Calculated properties

* SrCaTe2 (R-3m), at 300 K: r2SCAN+rVV10 third-order anharmonic force in classically sampled thermal configurations as a percent of the harmonic force 20, 4ph percentage of the scattering rate of heat-carrying modes 11, percentage contribution of tunneling to thermal conductivity 1
* CuSc<sub>2</sub>B<sub>4</sub>O<sub>10</sub> (#14), T/K = 600: DFT (r2SCAN) third-order anharmonic force in classically sampled thermal configurations as a percent of the harmonic force 15, 4ph percentage of the scattering rate of heat-carrying modes 10, percentage contribution of tunneling to thermal conductivity 28